Computed values

With PBE, we obtain for InGaP2 (space group Pmc2_1) (Pm atomic arrangement with 67% mixed pairs) a density of 4.352 g/cm³ and a mean distance to the nearest neighbour of 2.433 Å.

Calculations on SnPtS4 (space group P2/m) (biaxially strained by +1% in the (100) plane) with PBE (remark: doubtful: it includes the strain energy of another functional's geometry) yield an energy relative to the unstrained cell of -1.136 meV/atom.

Calculations on thallium bismuth sulfide (TlBiS2) (space group P6_3/mmc) (keeping the TlInS2 lattice) with r2SCAN yield a density of states within about 0.2 eV of the Fermi level of 0.018 states/eV per atom.

With SevenNet-0 (machine-learned potential), we obtain for Na2TaNbO6 (space group R3) (remark: without LO-TO splitting) a highest zone-center phonon frequency of 899 cm-1.

Calculations on Nb9Fe4Ge (space group I4/mcm) with PBE yield a formation energy of -0.14 eV/atom.

With HSE06@PBE, we obtain for a two-dimensional structure of AsSbSTe2 (remark: doubtful: the k-points may have missed a band edge, or a crossing of bands) a calculated smallest direct gap of 1.607 eV.

Calculations on CuTlF4 (space group R-3m) with SevenNet-l3i5 (machine-learned potential) (remark: without LO-TO splitting) yield a highest zone-center phonon frequency of 376 cm-1.

Calculations on Ca2AsBr (space group P-6m2) with optB88-vdW yield a mean electron effective mass of 0.25 m_e.

With PBE+D3(BJ), we obtain for chromium(II) iodide (CrI2) (space group P2_1) a net magnetic moment of 0.00 μB/atom.

Calculations on ScMnNiGa2 (space group P4/nmm) with PBE yield a net magnetic moment of 0.00 μB/atom.

Calculations on Zn4AlVO8 (space group P2/m) ([001] axis strained uniaxially by +1.6%) with PBE yield a lattice constant a of 5.229 Å, a lattice constant b of 2.970 Å, a lattice constant c of 9.578 Å, a density of 5.234 g/cm³, a mean distance to the nearest neighbour of 1.909 Å and a shortest distance from Al to its first shell of neighbours of 1.936 Å.

Calculations on 10H-zinc sulfide (at 3 gigapascals) with PBEsol+D3(BJ) yield a calculated band gap of 2.37 eV. When ZnS (β, F-43m) at ambient pressure is measured, the band gap is 3.6 eV (0 K).

With PET-OMAD-S (machine-learned potential), we obtain for Ag6InSn (space group P4/mmm) a formation energy of -0.04 eV/atom.

Calculations on a two-dimensional structure of HSnPO3 with HSEsol yield a calculated band gap of 5.10 eV.

With MACE-MPA-0 (machine-learned potential), we obtain for LiCu (space group Pm-3m) a volume of 12.9 Å³/atom.

With PBEsol, we obtain for Ca2MgNiO6 (space group P4/mmm) a density of states within about 0.2 eV of the Fermi level of 0.629 states/eV per atom and a spin polarisation near the Fermi level of -68.65 %.